DFT results

1. lautite (CuAsS): SG4 density of electronic states g(E) within roughly 0.4 eV on either side of the Fermi level 0.108 states/eV per atom
2. hexagonal LuCuSi [P6_3/mmc]: GGA-PBEsol density of electronic states g(E) within roughly 0.4 eV on either side of the Fermi level 0.392 states/eV per atom
3. CsCl-type rhodium aluminide: GGA-PBEsol density of electronic states g(E) within roughly 0.4 eV on either side of the Fermi level 0.339 states/eV per atom
4. Li4ReWS6 [R32], 2 + 2 superlattice: GGA-PBEsol density of electronic states g(E) within roughly 0.4 eV on either side of the Fermi level 0.463 states/eV per atom
5. orthorhombic TiVB2 [Amm2], (1+1) SL: GGA-PBEsol density of electronic states g(E) within roughly 0.4 eV on either side of the Fermi level 0.444 states/eV per atom
6. rhombohedral BaPd2Ga [R-3m]: optPBE-vdW density of electronic states g(E) within roughly 0.4 eV on either side of the Fermi level 0.469 states/eV per atom
7. Nb2AlGa [I-4m2], 1 + 1 superlattice: revTPSS density of electronic states g(E) within roughly 0.4 eV on either side of the Fermi level 0.353 states/eV per atom
8. orthorhombic NbNi [Pmma]: revTPSS density of electronic states g(E) within roughly 0.4 eV on either side of the Fermi level 0.988 states/eV per atom
9. trigonal Ti2Ni3CuGa2 [P3m1]: r2SCAN-L density of electronic states g(E) within roughly 0.4 eV on either side of the Fermi level 0.581 states/eV per atom
10. BaCa2Zn2Cd2 [R-3m]: r²SCAN density of electronic states g(E) within roughly 0.4 eV on either side of the Fermi level 0.732 states/eV per atom
11. tetragonal Fe3AlSi2 [P4/mmm]: GGA-PBEsol density of electronic states g(E) within roughly 0.4 eV on either side of the Fermi level 0.655 states/eV per atom
12. triclinic Co2V2Se3S3 [P-1], (2+2) SL: r²SCAN density of electronic states g(E) within roughly 0.4 eV on either side of the Fermi level 0.511 states/eV per atom
13. tetragonal CdTiGa2 [P4/mmm]: GGA-PBEsol density of electronic states g(E) within roughly 0.4 eV on either side of the Fermi level 0.387 states/eV per atom, Hill shear modulus 54.40 GPa, VRH Young's modulus 139.2 GPa, single-crystal elastic constant C11 172.2 GPa, single-crystal elastic constant C12 73.12 GPa, single-crystal elastic constant C13 66.79 GPa
14. tetragonal HfTiFe4Al2 [P4/nmm], (2+2) SL: r²SCAN density of electronic states g(E) within roughly 0.4 eV on either side of the Fermi level 0.799 states/eV per atom, spin polarization P close to the Fermi level -76.05 %, max. atomic spin moment ms 0.968 Bohr magnetons
15. tetragonal LaCuAuGaGe [P-4m2], (2+2) SL: GGA-PBEsol density of electronic states g(E) within roughly 0.4 eV on either side of the Fermi level 0.402 states/eV per atom, Hill shear modulus 37.71 GPa, VRH Young's modulus 100.8 GPa, Poisson's ratio νH in the Hill approximation 0.337, longitudinal wave velocity of the polycrystalline aggregate 4.035 km/s, transverse acoustic velocity vT in polycrystalline form 2.001 km/s
16. monoclinic Sr2La2CoRh [C2/m], (2+2) SL: r²SCAN density of electronic states g(E) within roughly 0.4 eV on either side of the Fermi level 0.965 states/eV per atom
17. CuAl2-type dimolybdenum boride: optB88-vdW density of electronic states g(E) within roughly 0.4 eV on either side of the Fermi level 0.662 states/eV per atom
18. orthorhombic Ba2Ag4Zn2SiGe [Pmm2], (1+1) SL: HSE density of electronic states g(E) within roughly 0.4 eV on either side of the Fermi level 0.280 states/eV per atom
19. YPtPdIn [P63mc]: DFT-LDA density of electronic states g(E) within roughly 0.4 eV on either side of the Fermi level 0.533 states/eV per atom
20. A15 V3Pt [Pm-3n]: r²SCAN density of electronic states g(E) within roughly 0.4 eV on either side of the Fermi level 1.155 states/eV per atom
21. Ti3Ge [Cmcm]: GGA-PBEsol density of electronic states g(E) within roughly 0.4 eV on either side of the Fermi level 0.982 states/eV per atom
22. W8CoNi [P4/n], 2 + 2 superlattice: GGA-PBEsol density of electronic states g(E) within roughly 0.4 eV on either side of the Fermi level 0.941 states/eV per atom, spin polarization P close to the Fermi level -6.01 %, max. atomic spin moment ms 1.225 Bohr magnetons
23. MoSe2F [R-3m]: HSE (remark: doubtful: the cell's symmetry or starting geometry may have kept it from a lower structure) density of electronic states g(E) within roughly 0.4 eV on either side of the Fermi level 0.425 states/eV per atom
24. Ti2W4MnCo [P21/m], 2 + 2 superlattice: vdW-DF2 density of electronic states g(E) within roughly 0.4 eV on either side of the Fermi level 0.757 states/eV per atom, spin polarization P close to the Fermi level 8.29 %, max. atomic spin moment ms 0.825 Bohr magnetons
25. Hf2Sn2S2Se5Te [P3m1], 2 + 2 superlattice: r2SCAN+D3(BJ) density of electronic states g(E) within roughly 0.4 eV on either side of the Fermi level 0.119 states/eV per atom
26. tetragonal HfNbMn2 [P4/mmm]: PBEsol+SOC density of electronic states g(E) within roughly 0.4 eV on either side of the Fermi level 0.864 states/eV per atom, max. atomic spin moment ms 0.357 Bohr magnetons, largest single-atom μ_orb (magnitude) 0.008 Bohr magnetons
27. orthorhombic ScCoZn [Imma]: GGA-PBEsol density of electronic states g(E) within roughly 0.4 eV on either side of the Fermi level 0.864 states/eV per atom
28. monoclinic TiNbW2C3 [P2/m], (2+2) SL: GGA-PBEsol density of electronic states g(E) within roughly 0.4 eV on either side of the Fermi level 0.325 states/eV per atom
29. trigonal Au3CuIn [P3m1]: GGA-PBEsol density of electronic states g(E) within roughly 0.4 eV on either side of the Fermi level 0.340 states/eV per atom
30. orthorhombic RhPt2AlGa [Cmmm], (1+1) SL: HSE (remark: doubtful: the k-mesh, or the interpolation on it, may be too coarse) density of electronic states g(E) within roughly 0.4 eV on either side of the Fermi level 0.185 states/eV per atom
31. trigonal PdPtTe2 [P-3m1], (1+1) SL: GGA-PBEsol density of electronic states g(E) within roughly 0.4 eV on either side of the Fermi level 0.520 states/eV per atom
32. monoclinic Ti2AgAu [P2/m], (4+4) SL: r²SCAN density of electronic states g(E) within roughly 0.4 eV on either side of the Fermi level 0.737 states/eV per atom, spin polarization P close to the Fermi level 14.95 %, max. atomic spin moment ms 1.139 Bohr magnetons